| Crystal | System | Method | Minimum Cl(molecule)–W(surface) distance [Å] | Minimum Hf(molecule)–W(surface) distance [Å] | Height of the precursor's Hf relative to the undisturbed layer's topmost non-H atom [Å] | Bader net charge of the adsorbate [e] |
|---|---|---|---|---|---|---|
| bare W(110) | HfCl4 adsorbed on a full inhibitor layer of tris(dimethylamino)(methyl)silane (bound by SiMe(NMe2)3 → SiC5H15N2* + C2H6N*; 1.3 per nm²), less one molecule per cell,, 1.48 nm² cell | r²SCAN+rVV10 | 2.62 | 2.54 | -1.4 | -0.97 |